Simulation summary

Y$_{6}$Bi$_{5}$Te (space group C2/m) by GGA-PBEsol (remark: without LO-TO splitting) -> maximum zone-center phonon frequency (no LO-TO splitting) 166 cm-1
ZrNiB4 (space group Cmmm) by PET-OMat-S (machine-learned potential) (remark: without LO-TO splitting) -> maximum zone-center phonon frequency (no LO-TO splitting) 976 cm-1
SrBeAsH (space group P3m1) by SevenNet-0 (machine-learned potential) (remark: without LO-TO splitting) -> maximum zone-center phonon frequency (no LO-TO splitting) 1219 cm-1
AgCu$_{2}$PSe$_{4}$ (space group I-42m) by GGA-PBEsol (remark: without LO-TO splitting) -> maximum zone-center phonon frequency (no LO-TO splitting) 358 cm-1
AlSiO3 (space group P-31m) by GGA-PBEsol (remark: without LO-TO splitting) -> maximum zone-center phonon frequency (no LO-TO splitting) 906 cm-1
Co7Ge3 (space group C2/m) by GGA-PBEsol (remark: without LO-TO splitting) -> maximum zone-center phonon frequency (no LO-TO splitting) 320 cm-1
SrV$_{3}$O$_{8}$ (space group C2/m) by GGA-PBEsol (remark: without LO-TO splitting) -> maximum zone-center phonon frequency (no LO-TO splitting) 945 cm-1
CsMgBi (space group P4/nmm) by PET-MAD-S 1.6 (machine-learned potential) (remark: without LO-TO splitting) -> maximum zone-center phonon frequency (no LO-TO splitting) 265 cm-1
MnFe$_{2}$Ni$_{2}$ (space group P4/mmm) by GGA-PBEsol (remark: doubtful: it relaxed to a cell whose proportions differ from the given one's by over 8%; without LO-TO splitting) -> maximum zone-center phonon frequency (no LO-TO splitting) 292 cm-1
FeCo2Ni2 (space group R3m) by MACE-MPA-0 (machine-learned potential) (remark: without LO-TO splitting) -> maximum zone-center phonon frequency (no LO-TO splitting) 247 cm-1
ordered Ga$_{0.2}$Al$_{0.8}$N (space group Immm) by PET-OMAD-S (machine-learned potential) (remark: without LO-TO splitting) -> maximum zone-center phonon frequency (no LO-TO splitting) 766 cm-1
Rb$_{2}$AgRhCl$_{6}$ (space group Fm-3m) by PET-OMat-S (machine-learned potential) (remark: without LO-TO splitting) -> maximum zone-center phonon frequency (no LO-TO splitting) 296 cm-1
RbTlAu2I4 (space group I222) by GGA-PBEsol (remark: without LO-TO splitting) -> maximum zone-center phonon frequency (no LO-TO splitting) 190 cm-1
InTeS (space group Cmcm) by GGA-PBEsol (remark: without LO-TO splitting) -> maximum zone-center phonon frequency (no LO-TO splitting) 241 cm-1
CoMnS$_{3}$ (space group P2$_{1}$/m) by PET-OMat-S (machine-learned potential) (remark: without LO-TO splitting) -> maximum zone-center phonon frequency (no LO-TO splitting) 366 cm-1
VCr$_{2}$Pt$_{8}$ (space group Immm) by GGA-PBEsol (remark: without LO-TO splitting) -> maximum zone-center phonon frequency (no LO-TO splitting) 265 cm-1
Au2Cu2SnSb (space group I4mm) by GGA-PBEsol (remark: without LO-TO splitting) -> maximum zone-center phonon frequency (no LO-TO splitting) 184 cm-1
Mg8Ga (space group I4/mmm) by MACE-MPA-0 (machine-learned potential) (remark: without LO-TO splitting) -> maximum zone-center phonon frequency (no LO-TO splitting) 212 cm-1
Pb$_{3}$S$_{2}$Se (space group P2$_{1}$/m) by GGA-PBEsol (remark: doubtful: it relaxed to a cell whose proportions differ from the given one's by over 8%; without LO-TO splitting) -> maximum zone-center phonon frequency (no LO-TO splitting) 194 cm-1
ScZr$_{8}$ (space group I4/mmm) by MACE-MPA-0 (machine-learned potential) (remark: without LO-TO splitting) -> maximum zone-center phonon frequency (no LO-TO splitting) 135 cm-1
MgCu$_{6}$Zn$_{6}$ (space group P6/mmm) by GGA-PBEsol (remark: without LO-TO splitting) -> maximum zone-center phonon frequency (no LO-TO splitting) 316 cm-1
Sc2BiSbTe6 (space group Pm) by PET-OMat-S+D3(BJ) (machine-learned potential) (remark: without LO-TO splitting) -> maximum zone-center phonon frequency (no LO-TO splitting) 235 cm-1
YZnRhGe$_{2}$ (space group I-4m2) by SevenNet-0 (machine-learned potential) (remark: without LO-TO splitting) -> maximum zone-center phonon frequency (no LO-TO splitting) 210 cm-1
Y$_{4}$BiTe$_{3}$ (space group I4/mmm) by MACE-MPA-0 (machine-learned potential) (remark: without LO-TO splitting) -> maximum zone-center phonon frequency (no LO-TO splitting) 154 cm-1